Simulation summary

formula  space group  system  theory  remark  result
gaseous SbMe2Ph⁺  -  doublet, cation of: dimethyl(phenyl)antimony  ωB97X-D3(BJ)  -  zero-point energy 4.484 eV
amorphous In-Zn oxide (In:Zn = 1:1)  -  O atom (bonded to 3 In and 2 Zn; 3.52 Å from the defect) at interstitial H (charge +1; as a hydroxyl; nearest metals Zn at 2.5 Å, Zn at 2.5 Å, Zn at 2.5 Å, In at 2.7 Å and In at 2.8 Å)  r2SCAN meta-GGA  such values missed their lab check; a learned potential made the glass; includes a lasting rearrangement of the glass  quadrupole coupling C_Q of ¹⁷O 1.12 MHz; field-gradient asymmetry η 0.53
bare tetragonal SrTiO3(001), SrO-ended  -  ordered monolayer of the carboxylic acid C7H6O2 (R-COOH → RCOO* + H*, R = phenyl, H* on a surface anion), 2.2 molecules per nm², 2 per cell  optB88-vdW on rev-vdW-DF2 geometries  this kind of calculation missed its lab check; such changes were mostly too negative  change in work function on coating (the step in the vacuum level, with no band bending) 1.72 eV
tin substituting for zinc near the interface of amorphous Al₂O₃ on amorphous InGaZn₄O₇  -  1.4 Å into the amorphous InGaZn4O7 from interface 2, at a site bonded to 4 O  r2SCAN meta-GGA  one site in one model; shallow levels aren't counted; includes a wider rearrangement of the stack  stable charge with the Fermi level at the VBM of amorphous InGaZn4O7 2 e; stable charge with the Fermi level at the CBM of amorphous InGaZn4O7 0.00 e
V_N–F complex near the pseudomorphic Al₀.₂₅Ga₀.₇₅N/GaN(0001) interface  -  1.6 Å into the Al0.25Ga0.75N from interface 2, the N face, (000-1), of GaN against Al0.25Ga0.75N  TASK  one site in one model; a metastable level in HSE06; the same calculation in HSE06 missed its lab check  transition level above valence band of GaN (+2/+1) 2.63 eV; transition level above valence band of GaN (+1/0) 2.01 eV
a-In-Ga-O (cation ratio In:Ga = 2:1)  -  Ga atom (bonded to 5 O; 3.78 Å from the defect) at an O vacancy (charge +2; the missing O was bonded to 2 In and 1 Ga; nearest metals Ga at 2.6 Å, In at 2.6 Å, In at 2.8 Å, In at 3.2 Å and In at 3.4 Å)  r2SCAN meta-GGA  not checked against measurements; a learned potential made the glass; includes a lasting rearrangement of the glass; without the cell's charged background, about 0.2 eV higher per unit of positive charge; with the core hole its sign may differ  initial-state Ga 1s binding-energy shift (relative to its element's mean in the defect-free film) -0.07 eV; initial-state Ga 1s binding-energy shift (relative to the same atom without the defect) 0.08 eV
a-In-Ga-O (cation ratio In:Ga = 1:2)  -  mean spectrum of 8 random O atoms, defect-free, quenched sample 5, 1 eV broadening, energy scale calibrated to ZnO's measured peak  r2SCAN with a full core hole  such values missed their lab check; a learned potential made the glass  onset of the O K-edge absorption (where the cross-section reaches 0.25 Mb) 532.07 eV; centroid of the O K-edge absorption (over 528 to 548 eV) 538.52 eV; peak energy of the O K-edge absorption (1st of 2 peaks) 533.7 eV; peak energy of the O K-edge absorption (2nd of 2 peaks) 537.3 eV
a-In-Zn-O (cation ratio In:Zn = 1:2)  -  Zn atom (bonded to 4 O; 3.11 Å from the defect) at interstitial H (charge -1; as H on metal; nearest metals Zn at 1.6 Å, In at 2.2 Å, Zn at 2.4 Å, In at 3.1 Å and Zn at 3.1 Å)  r2SCAN meta-GGA  such values missed their lab check; a learned potential made the glass; usually not the lowest form at this charge  quadrupole coupling C_Q of ⁶⁷Zn 25.2 MHz; field-gradient asymmetry η 0.38
BN  F-43m  C on B's site next to a vacancy of B, charge +1, spin 3/2, about Cs symmetry, nucleus: N with 3 B at 1.53 Å, with the most spin  DD-PBE0 on HSE06 geometries  -  isotropic ¹⁴N hyperfine coupling a 15.2 MHz; axial ¹⁴N hyperfine coupling b (A∥ = a + 2b) 12.0 MHz; quadrupole coupling eQVzz/h of ¹⁴N 2.90 MHz; net spin on the atom (in its Voronoi cell) 0.685 electrons
Al(N(CH3)2)(hfac) adsorbed on Al/Cu-terminated η2-CuAl(001) (axes b < c < a)  -  hfac: hexafluoroacetylacetonate  rev-vdW-DF2  -  net Bader charge on the adsorbate -1.51 e; work function change on adsorption (one adsorbate per 1.48 nm²) -0.05 eV; highest harmonic wavenumber of the adsorbate 3105 cm-1
InAl₃As₄  No. 215  substitutional Ta impurity at the Al site (TaAl), an ordered alloy  HSE06 hybrid DFT  -  emission width at 300 K (electron capture at charge +1) 0.20 eV
gaseous NbOF  -  name: fluorooxoniobium  G0W0@ωB97X-D3(BJ)//ωB97X-D3(BJ)  not checked against measurements  binding energy of occupied level 1 (counted from the highest, with levels of like energy grouped) 8.0 eV; binding energy of occupied level 2 (counted from the highest, with levels of like energy grouped) 8.3 eV; binding energy of occupied level 3 (counted from the highest, with levels of like energy grouped) 12.2 eV; binding energy of occupied level 4 (counted from the highest, with levels of like energy grouped) 12.5 eV; binding energy of occupied level 5 (counted from the highest, with levels of like energy grouped) 12.5 eV; binding energy of occupied level 6 (counted from the highest, with levels of like energy grouped) 14.5 eV
6-layer WS₂ in AbA BcB CaC BcB AbA BcB stacking  -  sites lettered from the bottom, anions in capitals  optB86b-vdW  not checked against measurements  spacing between the facing atomic planes of layers 1 and 2 (from the bottom) 3.067 Å; spacing between the facing atomic planes of layers 2 and 3 (from the bottom) 3.065 Å; spacing between the facing atomic planes of layers 3 and 4 (from the bottom) 3.065 Å; spacing between the facing atomic planes of layers 4 and 5 (from the bottom) 3.066 Å; spacing between the facing atomic planes of layers 5 and 6 (from the bottom) 3.068 Å
single In adatom on the adsorbate-free Ti-terminated TiN(111) face  -  -  transition-state theory on rev-vdW-DF2  the same calculation in r2SCAN+rVV10 missed its lab check on barriers; the search for paths was incomplete; the program warned about an electronic state; only a scale, as the barrier is under 3 kT  rate per path of hopping in the easiest direction (100 °C) 8.7e+10 s⁻¹; rate per path of hopping in the easiest direction (250 °C) 2e+11 s⁻¹; rate per path of hopping in the easiest direction (400 °C) 3.2e+11 s⁻¹
4H-silicon carbide  No. 186  Mg-Sc pair (MgSi–ScSi), in its lowest form at each charge  r2SCAN meta-GGA  the spin is unsure; not checked against measurements  lowest principal value of the elastic dipole (positive if it expands the crystal) (charge -1, Fermi level at the valence band top) 19.5 eV; middle principal value of the elastic dipole (positive if it expands the crystal) (charge -1, Fermi level at the valence band top) 22.3 eV; highest principal value of the elastic dipole (positive if it expands the crystal) (charge -1, Fermi level at the valence band top) 28.5 eV
amorphous In-Ga-Zn-O (In:Ga:Zn = 5:1:3)  -  In atom (neighbours O at 2.10, 2.12, 2.20 and 2.22 Å; H at 1.83 Å; nearest metal In at 3.04 Å; 1.83 Å from the defect) at an O vacancy with one H 2.5 Å away (charge -1; as H on metal; the missing O was bonded to 3 In and 1 Zn; the metals nearest to the vacant site are In at 1.6 Å, In at 1.8 Å, Zn at 2.7 Å, In at 2.7 Å and In at 3.3 Å)  r2SCAN ΔSCF  not checked against measurements; a learned potential made the glass; metals trap two of the electrons, and in HSE06 such forms are almost never as stable as charge +1; without the cell's charged background, about 0.2 eV higher per unit of positive charge  core-level In 3d binding-energy shift (relative to its element's mean in the defect-free film) -0.36 eV
B20 ruthenium monosilicide  -  Li in an interstitial position (Liᵢ)  r2SCAN meta-GGA  -  Bader charge of the Li atom (defect charge +1) 0.77 e; Bader charge of the Li atom (defect charge 0) 0.77 e
alpha-Al2O3  R-3c  Ca on Al's site next to a vacancy of O, charge +2, spin 1/2, about C1 symmetry, nucleus: O with 3 Al at 1.89 to 2.02 Å and 1 Ca at 2.78 Å, with the most spin  HSE06 hybrid DFT  -  isotropic ¹⁷O hyperfine coupling a -51.5 MHz; axial ¹⁷O hyperfine coupling b (A∥ = a + 2b) -121 MHz; quadrupole coupling eQVzz/h of ¹⁷O -13.1 MHz; field-gradient asymmetry η 0.18; net spin on the atom (in its Voronoi cell) 0.787 electrons; net s spin on the atom (in its PAW sphere) 0.012 electrons
Ir(111), with a quarter layer of O in fcc hollows (2×2)  -  band of the C-H stretch of CH2 bonded to two C (the highest in wavenumber of 3 such; 2 modes per cell) at the reacting site after the step Ru(EtCp)2 → C14H17Ru* + H* (Ru(EtCp)2 dissociates at a C-H bond of an ethyl's CH3), 1.0 nm² cell  r2SCAN+rVV10  such values missed their lab check in r2SCAN+rVV10; the product may have lower forms  harmonic wavenumber (intensity-weighted mean) 3004 cm-1; anharmonic wavenumber (Morse estimate) 2838 cm-1; harmonic wavenumber with D in place of H 2209 cm-1
AuAl2  Fm-3m  Si migration by the vacancy mechanism, on Al's site, paired with a vacancy of Al  RPBE on r2SCAN geometries  not checked against measurements  solute-vacancy binding energy (positive if they attract) 0.23 eV
tetragonal P42/nmc ZrO₂ (100) film sandwiched between Rh(110) electrodes under short-circuit conditions  -  8 cation planes thick, clamped to the polar phase's lattice, pseudocubic indices, fourfold axis in the plane along the polar phase's long axis, fcc Rh strained to fit the film, abrupt single-domain model, at the narrower of its two interfaces  r2SCAN+rVV10  not checked against measurements; the film reconstructed here  areal density of contacts from the film's O to the electrode's Rh 7.5 per nm²; shortest length of contacts from the film's O to the electrode's Rh 2.00 Å; mean length of contacts from the film's O to the electrode's Rh 2.03 Å; areal density of contacts from the film's Zr to the electrode's Rh 15.0 per nm²; shortest length of contacts from the film's Zr to the electrode's Rh 2.86 Å; mean length of contacts from the film's Zr to the electrode's Rh 3.18 Å
organosilicate glass (SiCOH) with 25% of its bridges as Si-CH₂-Si (Si₃₂C₁₆O₄₈H₃₂ model)  -  reaction Si-O + H2S → Si-SH + H-O of one molecule with one Si-O bond, at one 1.63 Å bond picked for a low transition state, with the attacked Si bonded to 3 O and 1 C, and the leaving O to 2 Si at an angle of 138° to the bond  r2SCAN on r2SCAN+rVV10 geometries  the same calculation in r2SCAN+rVV10 missed its lab check on reaction energies; the glass is a bond-switching model  reaction energy (from the free gas and the empty glass, negative if favourable) 1.29 eV
dissociation of adsorbed NH₃ into adsorbed NH₂ and H on AlCl-precovered Al/Co-terminated CoAl(110) (6.6 AlCl/nm²)  -  0.91 nm² cell  r2SCAN+rVV10//rev-vdW-DF2  the same calculation in rev-vdW-DF2 missed its lab check on clean surfaces' barriers; the slab's lower magnetic state isn't used  activation barrier from the adsorbed reactant 1.04 eV; reverse activation barrier from the separately adsorbed products 1.28 eV; energy of the transition state less that on the clean surface, both relative to the gas 0.22 eV
amorphous In-Ga-Zn-O (In:Ga:Zn = 1:4:1)  -  O atom (bonded to 3 Ga; 2.75 Å from the defect) (the lower in shift of 2 such) at interstitial H (charge -1; as H on metal; nearest metals Ga at 1.7 Å, Zn at 1.8 Å, Ga at 2.8 Å, Ga at 3.0 Å and Ga at 3.1 Å)  r2SCAN meta-GGA  not checked against measurements; a learned potential made the glass; usually not the lowest form at this charge; without the cell's charged background, about 0.2 eV higher per unit of positive charge; with the core hole its sign may differ  initial-state O 1s binding-energy shift (relative to its element's mean in the defect-free film) -0.50 eV; initial-state O 1s binding-energy shift (relative to the same atom without the defect) -0.14 eV
wurtzite beryllium oxide  No. 186  substitutional Se impurity at the O site (SeO)  DD-RSH-CAM  -  distance from the Se atom to its nearest neighbour, O (charge +6) 1.70 Å; displacement of the Se atom from the lattice site (charge +6) 1.30 Å; distance from the Se atom to its nearest neighbour, O (charge +4) 1.79 Å; displacement of the Se atom from the lattice site (charge +4) 0.62 Å; distance from the Se atom to its nearest neighbour, O (charge +2) 1.87 Å; displacement of the Se atom from the lattice site (charge +2) 0.28 Å
zircon-type hafnium silicate  -  substitutional Zn impurity at the Hf site (ZnHf), net spin 1 μB at charge -1 and 0 μB at charge -2  HSE06 hybrid DFT  one charge is never the lowest (negative U); the carrier changes its orbital on the way; such barriers missed their lab check, and real ones can be far lower  Marcus capture barrier (hole capture at charge -2) 0.00 eV
clean Ni(111) single-crystal surface  -  ordered monolayer of the phosphonic acid C6H7O3P (R-PO(OH)2 → RPO3* + H2, R = phenyl), 4.81 molecules per nm², 2 per cell  optB88-vdW on rev-vdW-DF2 geometries  this kind of calculation missed its lab check; such changes were mostly too negative; noisy by about 0.05 eV  change in work function on coating -1.30 eV
polar Pca2₁ phase of ZrO₂ with 3.12 cat.% Ga and 3.12 cat.% V  -  stress-free, one quasi-random Zr30GaVO64 cell, single domain, axis 1 the long one and 3 along the polarization as counted from fluorite  DFT (PBEsol)  not checked against measurements  elastic constant C44 72 GPa; elastic constant C55 68 GPa; elastic constant C66 100 GPa
amorphous In-Ga-Zn oxide (In:Ga:Zn = 3:1:1)  -  In atom (bonded to 5 O; 3.74 Å from the defect) at interstitial H (charge +1; as a hydroxyl; nearest metals In at 2.5 Å, Ga at 2.6 Å, Zn at 2.6 Å, In at 2.6 Å and In at 2.7 Å)  r2SCAN meta-GGA  not checked against measurements; a learned potential made the glass; without the cell's charged background, about 0.2 eV higher per unit of positive charge; with the core hole its sign may differ  initial-state In 1s binding-energy shift (relative to its element's mean in the defect-free film) 0.47 eV; initial-state In 1s binding-energy shift (relative to the same atom without the defect) 0.01 eV
a-In-Si-O (In:Si = 5:1) containing an H_i defect  -  155-atom sample no. 2, Fermi level at the conduction band minimum, against ½H2  HSE06 hybrid DFT  a learned potential made the glass; not checked against measurements; includes a lasting rearrangement of the glass  formation energy at the most stable site (charge -1, as a hydroxyl beside two trapped electrons) -0.41 eV
polar orthorhombic hafnium oxide  No. 29  Zr-O pair (Zr_Hf–Oᵢ), charge -1, spin 1/2, about C1 symmetry, nucleus: O with 1 O at 2.00 Å and 4 Hf at 2.07 to 2.88 Å, part of the defect and with the most spin  PBEsol on HSE06 geometries  this charge is never the stable one; the electron may be partly the host's own  isotropic ¹⁷O hyperfine coupling a -41.6 MHz; axial ¹⁷O hyperfine coupling b (A∥ = a + 2b) -76.3 MHz; quadrupole coupling eQVzz/h of ¹⁷O -6.75 MHz; net spin on the atom (in its Voronoi cell) 0.475 electrons
surface reaction SiH₂I₂* → SiHI₂* + H* over PtSi(011), Si-terminated, axes b < a < c, with a preadsorbed I density of 6.3 per nm²  -  1.58 nm² cell  harmonic transition-state theory on rev-vdW-DF2  this method missed its lab check on clean surfaces' barriers  log10 of the reaction probability per collision from the gas (300 °C, if the layer doesn't block it) -17.0